DFT results

1. amorphous InGaZnO4 of low density (4.75 g/cm³), Zn atom (bonded to 4 O; 3.75 Å from the defect) at an O vacancy (charge +2; the missing O was bonded to 1 In, 1 Ga and 1 Zn; nearest metals In at 2.4 Å, Zn at 2.5 Å, Ga at 3.0 Å, Ga at 3.4 Å and Zn at 3.8 Å): r²SCAN (remark: such values missed their lab check; a learned potential made the glass; includes a lasting rearrangement of the glass) zinc-67 quadrupolar coupling C_Q 20.0 MHz, electric field gradient asymmetry parameter 0.60